Computed values

formula, case, method, remark, result
clean TiN(100), "reaction LaCp3 → La(C5H5)2* + C5H5* (LaCp3 = tris(cyclopentadienyl)lanthanum), 1.16 nm² of surface per supercell", rev-vdW-DF2//r²SCAN+rVV10, not checked against measurements; the path was followed in a higher electronic state, "reaction energy with the products still adsorbed, referenced to the separated reactants -0.72 eV"
a-HfO2 with an OH site density of 6.7 sites/nm², "reaction O-H* + HfCpCl3 → O-Hf(C5H5)Cl2* + HCl (HfCpCl3 = trichloro(cyclopentadienyl)hafnium) at a full inhibitor layer of acetic acid (bound by AcOH + OH* → C2H3O2* + H2O; 6.7 per nm²), less one molecule per cell,, 1.19 nm² of surface per supercell", HSE06-D3(BJ)//r²SCAN+rVV10, "not checked against measurements; a surface atom is drawn up, over an unknown barrier; one patch of a glass that a learned potential made", "reaction energy with the products still adsorbed, referenced to the separated reactants 0.73 eV; reaction energy from the separated reactants to the separated products 1.10 eV"
H-covered Si0.5Ge0.5(100)-(2×1) in which both atoms of every dimer carry one H each, "reaction Ge-H* + MoOCl4 → Ge-Cl* + MoHOCl3, 1.22 nm² of surface per supercell", optB88-vdW//r²SCAN+rVV10, not checked against measurements; one random arrangement of the alloy, "reaction energy with the products still adsorbed, referenced to the separated reactants -0.59 eV; reaction energy from the separated reactants to the separated products -0.10 eV; product desorption energy 0.49 eV"
"Cu (111), bare", "reaction [C2H3O2]* + CoCp(CO)2 → [C2H3O2]Co(C5H5)(CO)* + CO (CoCp(CO)2 = dicarbonyl(cyclopentadienyl)cobalt) at a full inhibitor layer of acetic acid (bound by AcOH → C2H3O2* + ½ H2; 6.7 per nm²), less one molecule per cell,, 1.48 nm² of surface per supercell", optB88-vdW//r²SCAN+rVV10, not checked against measurements, "reaction energy with the products still adsorbed, referenced to the separated reactants 0.88 eV; reaction energy from the separated reactants to the separated products 0.92 eV"
H-terminated Ru(0001) with one H atom in every fcc hollow, "reaction Hf(NMe2)4 → C8H23HfN4* + H* (by C-H scission; Hf(NMe2)4 = tetrakis(dimethylamido)hafnium), 1.01 nm² of surface per supercell", RPBE//r²SCAN+rVV10, not checked against measurements, "reaction energy with the products still adsorbed, referenced to the separated reactants 2.00 eV"
amorphous SiO2 with 4.1 OH/nm² after O-H* + Ru(cymene)(chd) → O-Ru(cymene)(chd·H)*, "reaction Ru(cymene)(chd·H)* + H2 → RuH(cymene)(chd·H)* + H* (with that H on an atom that held the fragment), 1.45 nm² of surface per supercell", ωB97M-V//r²SCAN+rVV10, "not checked against measurements; a product has no bond to the surface, and might desorb; one patch of a glass that a learned potential made; other bonds change too; the precursor's own reaction is doubtful; the slab has a lower form", "reaction energy with the products still adsorbed, referenced to the separated reactants -0.65 eV"
"W (110), bare", "reaction MoOF4 → MoF4* + O* at a full inhibitor layer of aniline (bound by aniline → C6H6N* + ½ H2; 2.7 per nm²), less one molecule per cell,, 1.48 nm² of surface per supercell", rev-vdW-DF2//r²SCAN+rVV10, not checked against measurements, "reaction energy with the products still adsorbed, referenced to the separated reactants -4.15 eV"
amorphous WO3 with 4.1 OH per nm² (a model of tungsten's native oxide), "reaction [C2H3O2]* + MoCl5 → Cl* + [C2H3O2]MoCl4 at a full inhibitor layer of acetic acid (bound by AcOH + OH* → C2H3O2* + H2O; 3.4 per nm²), 1.46 nm² cell", rev-vdW-DF2//r²SCAN+rVV10, not checked against measurements; one patch of a glass that a learned potential made, "reaction energy with the products still adsorbed, referenced to the separated reactants -0.68 eV; reaction energy from the separated reactants to the separated products -0.08 eV"
amorphous Al2O3 with 7.2 OH nm⁻² after the reaction O-H* + MoOF4 → O-MoOF3* + HF, "reaction MoOF3* + H2 → MoHOF2* + HF, 1.11 nm² of surface per supercell", HSE06-D3(BJ)//r²SCAN+rVV10, not checked against measurements; one patch of a glass that a learned potential made; the slab has a lower form, "reaction energy with the products still adsorbed, referenced to the separated reactants 0.89 eV; reaction energy from the separated reactants to the separated products 1.08 eV; product desorption energy 0.19 eV"
clean distorted cubic-phase TaN(100), "reaction MoO2Br2 → MoOBr2* + O*, 1.54 nm² of surface per supercell", rev-vdW-DF2//r²SCAN+rVV10, not checked against measurements; a structure isn't fully relaxed; its electronic state is in doubt; other bonds change too; the ideal slab's distortion is peculiar to this cell; the product is barely a minimum, "reaction energy with the products still adsorbed, referenced to the separated reactants -4.68 eV"
bare C54-TiSi2(001), "reaction MoCl5 → MoCl4* + Cl* at a full inhibitor layer of ethanol (bound by EtOH → C2H5O* + H*; 5.1 per nm²), less one molecule per cell,, 1.57 nm² cell", optB88-vdW//r²SCAN+rVV10, "not checked against measurements; the inhibitors move aside, over an unknown barrier; the slab has a lower form", "reaction energy with the products still adsorbed, referenced to the separated reactants -2.81 eV"
wurtzite CoO(0001) with 5.7 bridging OH per nm² (a model of cobalt's native oxide), "reaction O-H* + Hf(NMe2)4 → O-Hf(NMe2)3* + HNMe2 (Hf(NMe2)4 = tetrakis(dimethylamido)hafnium) at a full inhibitor layer of (dimethylamino)trimethylsilane (bound by SiMe3(NMe2) + H* → SiC3H9* + C2H7N; 2.8 per nm²), 1.40 nm² cell", HSE06-D3(BJ)//r²SCAN+rVV10, "not checked against measurements; a product has no bond to the surface, and might desorb; a surface atom is drawn up, over an unknown barrier; its electronic state is in doubt", "reaction energy with the products still adsorbed, referenced to the separated reactants 1.50 eV"
"Mo (110), bare", "reaction [C8H17O3P]H* + MoCl5 → [C8H17O3P]MoCl4* + HCl at a full inhibitor layer of octylphosphonic acid (bound by OctPO3H2 → PC8H18O3* + ½ H2; 5.9 per nm²), less one molecule per cell,, 1.54 nm² of surface per supercell", rev-vdW-DF2//r²SCAN+rVV10, not checked against measurements; the reference layer relaxed to a lower form, reaction energy from the separated reactants to the separated products 0.71 eV
"native oxide of molybdenum, modeled as amorphous MoO3 with 4.1 OH per nm²", "reaction [C5H5N]* + Ru(tmm)(CO)3 → [C5H5N]Ru(tmm)(CO)2* + CO (Ru(tmm)(CO)3 = tricarbonyl(trimethylenemethane)ruthenium) at a full inhibitor layer of pyridine (bound by pyridine → C5H4N* + H*; 2.0 per nm²), less one molecule per cell,, 1.46 nm² of surface per supercell", r²SCAN+rVV10, not checked against measurements; a structure isn't fully relaxed; one patch of a glass that a learned potential made, reaction energy from the separated reactants to the separated products 1.54 eV
"amorphous Ta2O5 with 4.7 OH per nm², carrying the product of Ru(PhEt)(Et-chd) → RuC8H12* + C8H10* (and then C8H10 leaves to the gas)", "reaction Ru(Et-chd)* + H2 → RuH(Et-chd·H)*, 1.27 nm² of surface per supercell", HSE06-D3(BJ)//r²SCAN+rVV10, not checked against measurements; one patch of a glass that a learned potential made; the path runs on past a lower product; the precursor's own reaction is doubtful; the slab has a lower form, "reaction energy with the products still adsorbed, referenced to the separated reactants 0.42 eV"
H-passivated Si(100)-2×1 with each dimer atom bonded to one H, "reaction MoO2(acac)2 → MoC10H14O5* + O* (MoO2(acac)2 = bis(acetylacetonato)dioxomolybdenum), 2.36 nm² of surface per supercell", HSE06-D3(BJ)//r²SCAN+rVV10, not checked against measurements; other bonds change too, "reaction energy with the products still adsorbed, referenced to the separated reactants -2.10 eV"